Computed values

With r2SCAN, we obtain for RbK2LiGe2Si2 (Pmmn) a volume per atom of 30.3 A^3/atom.
Calculations on Ti3RuO8 (Cm) with r2SCAN+U yield a volume per atom of 10.5 A^3/atom.
Calculations on ferric selenite (Fe2(SeO3)3) (P1) with r2SCAN+U+rVV10 yield a total magnetic moment per atom of 0.00 μB per atom.
With r2SCAN+rVV10, we obtain for Sr2ZnGeS5 (P21/c) an E_f of -1.49 eV per atom.